| formula | space group | case | experiment | functional | remark | result |
|---|---|---|---|---|---|---|
| α-Ti | P63/mmc | - | a = 2.95, c = 4.681 Å (α (hcp), XRD) | r²SCAN | the lattice has imaginary phonons at 295 K in one or more functionals | lattice parameter a 2.9357 angstrom; lattice parameter c 4.6383 angstrom |
| perovskite-phase SrTiO3 with 1 scandium substituted for titanium and 1 hydrogen interstitial for every 4 formula units | - | minimum-energy configuration among those sampled, fully optimized, P1 symmetry, a ≤ b ≤ c in pseudocubic notation | - | r2SCAN+rVV10 | not checked against measurements | lattice parameter a 3.860 angstrom; lattice parameter b 3.940 angstrom; lattice parameter c 4.059 angstrom; V per formula unit 61.72 Å3; average inter-octahedral bond angle at the shared anions 166.9 degrees; maximum lattice angle deviation from 90° 0.1 degrees |
| rocksalt (RS) Al0.75Sc0.25N supercell with 12.5 substitutional Zn atoms per 100 cation sites and 4.17 compensating vacancies per 100 N sites | - | fully relaxed Al30Sc12Zn6N46 supercell, one special quasi-random structure | - | GGA-PBEsol | not checked against measurements | lattice parameter a 4.206 angstrom |
| Ca-substituted CaTiO3 perovskite (1 Ca replacing Ti, 1 O vacancy, 8-f.u. cell) | - | minimum-energy configuration among those sampled, fully optimized, P1 symmetry, a ≤ b ≤ c in pseudocubic notation | - | LDA | not checked against measurements | lattice parameter a 3.795 angstrom; lattice parameter b 3.798 angstrom; lattice parameter c 3.821 angstrom; V per formula unit 55.06 Å3; average inter-octahedral bond angle at the shared anions 151.3 degrees; maximum lattice angle deviation from 90° 1.5 degrees |